Computed values

Ba$_2$CoO$_4$ (space group #63) by DFT (r2SCAN) -> magnetic moment 0.00 μ_B/atom
TiCuSi (space group P-62m) by DFT (PBE) -> magnetic moment 0.00 μ_B/atom
La$_5$Pb$_3$N (space group #140) by DFT (PBE) -> magnetic moment 0.00 μ_B/atom
CaI$_2$O$_8$ (space group #3) by DFT (r2SCAN) -> magnetic moment 0.00 μ_B/atom